Simulation summary

Compound  Symmetry  Case  Theory  Remark  Result
amorphous SiO2 between W(110) electrodes with 1.8 more O per nm²  -  O atom (bonded to 1 Si at 1.64 Å and 2 W at 2.05 to 2.24 Å; 2.1 Å from the defect's centre; 1.3 Å outside the electrode's outer plane) at a W vacancy (in the electrode's outer plane) in a stack  DFT (r2SCAN)  one small model of the interface; the stack has a lower, rebuilt form  Bader charge of O (ground state) -1.49 e
the reaction HCN* → CN* + H* on Ir(100)  -  -  optB88-vdW//rev-vdW-DF2  not checked against measurements  reaction energy (each species adsorbed separately) 0.03 eV
hydroxyl-covered anatase TiO2(001) with a terminal OH density of 4.7 × 10¹⁴ cm⁻²  -  O atom (in HO2; bonded to O, and to Ti of the surface; accepting an H bond from O) of the adsorbed product of the step OH* + H2O2 → OOH* + H2O, adsorbed at a surface density of 0.78 × 10¹⁴ per cm²  PBEsol ΔSCF on r²SCAN+rVV10 geometries  not checked against measurements; the real surface's full reconstruction is left out; the product may have lower forms; less sure, as electrons probably drifted into a level that the hole pulls down  core-level O 1s binding-energy shift (relative to O bonded to H and O in gaseous H2O2) -2.94 eV
corundum (aluminum(III) oxide)  -  complex formed by a silicon atom occupying an aluminum lattice site and a zinc atom occupying an aluminum lattice site, charge -1, spin 1/2, about C1 symmetry, nucleus: Si with 3 O at 1.68 to 1.74 Å, part of the defect and with the most spin  r²SCAN on HSE06 geometries  this charge is never the stable one  net spin on the atom (in its Voronoi cell) 0.514 electrons
2H-MoS2 (space group P63/mmc) with Sn replacing 4.17% of the Mo atoms (7.7×10²⁰ cm⁻³)  -  bulk, supercell with neutral dopants, fixed undoped r2SCAN+rVV10 lattice, Wyckoff site symmetry mm2, spin-orbit coupling omitted  HSE06 on r²SCAN+rVV10 geometries  not checked against measurements; another form is close in energy, and other methods may prefer it; the valence band edge is ill-defined  theoretical mean energy of the minority-spin impurity band in the gap (above the valence band edge) 0.56 eV; theoretical bottom of the minority-spin impurity band in the gap (above the valence band edge) 0.39 eV; theoretical top of the minority-spin impurity band in the gap (above the valence band edge) 0.75 eV; filling of the minority-spin impurity band in the gap 0.0 %; share on Sn of the minority-spin impurity band in the gap 3 %; share on Sn's neighbors of the minority-spin impurity band in the gap 7 %
6-cation-layer (100) free-standing slab of ZnO in the body-centred tetragonal (P42/mnm) phase  -  5.5 × 5.5 × 3.3 Å cell setting, 2×1 lateral supercell, uptake of 4 H2O per 36 Å² of each surface  r²SCAN+rVV10  not checked against measurements  spacing between cation layers 1 and 2 (counted from the surface, mean of both faces) 2.768 Å; spacing between cation layers 2 and 3 (counted from the surface, mean of both faces) 2.751 Å; spacing between cation layers 3 and 4 (counted from the surface, mean of both faces) 2.750 Å
Dy2O3  Ia-3  Pt on Dy's site, on the 24d site with 6 O neighbours at a mean 2.28 Å  r²SCAN with HSE06 band edges  -  lowest stable charge -3 e
diamond-cubic Ge  Fd-3m  vacancy of Ge next to interstitial H, at the measured lattice, charge 0, spin 1/2, about Cs symmetry, nucleus: Ge with 4 Ge at 2.45 to 2.47 Å, 4.17 Å from the atom with the most spin, mean of 2 alike  hybrid DFT (HSE06)  probably depends on the cell's size; sensitive to the k-mesh  net spin on the atom (in its Voronoi cell) 0.039 electrons; net s spin on the atom (in its PAW sphere) 0.002 electrons; net p spin on the atom (in its PAW sphere) 0.022 electrons; net d spin on the atom (in its PAW sphere) 0.001 electrons
HfO2 (hafnium(IV) oxide)  Pca21, no. 29  complex formed by a silicon atom occupying a hafnium lattice site and the oxygen self-interstitial, q = 0, point group C1  HSE06 at r²SCAN's lattice  the structure may be metastable in r2SCAN  bond length O-O (at the defect) 1.403 Å; mean distance from Si to 2 O neighbours (for the defect's Si) 1.754 Å
gaseous CoH(CH3)Cl2  -  -  ωB97M-V//ωB97X-D3(BJ)  spin-contaminated; a species has a lower, rearranged form  ground-state spin multiplicity 2
adsorbed CH2CCH2 on the Ni-terminated δ-phase Ni2Si(100) slab (lattice parameters b < a < c) with a preadsorbed Si coverage of 7.6 nm⁻²  -  lateral cell area: 1.05 nm²  rev-vdW-DF2  this method missed its lab check on clean surfaces  adsorption energy (negative if bound) -2.00 eV; change in adsorption energy from the clean surface (positive if weaker) -0.25 eV
amorphous SiO2 surface with Si-CH3 species at an areal density of 4.1 nm⁻²  -  surface C atom (bonded to 3 H, and to N of the adsorbate; 0.5 Å above the adsorbate-free surface's top heavy atom) beside reacted NO (turned into CH3NO (with CH3 from the slab, on Si)), adsorbed at a surface density of 0.69 × 10¹⁴ per cm²  r²SCAN+rVV10  one small patch, and a learned potential made the glass; other products may be lower  shortest bond length C-H 1.09 Å; longest bond length C-H 1.10 Å; bond length C-N (to the adsorbate) 1.44 Å